Simulation summary

We ran r²SCAN+rVV10 on Ru6TaMo5Ni4 in Fmm2 (remark: doubtful: it includes the strain energy of another functional's geometry) and found that its mixing enthalpy with respect to P4mm Ru3Mo3Ni2 and P4mm Ru3Ta3Ni2 is -6.322 meV/atom.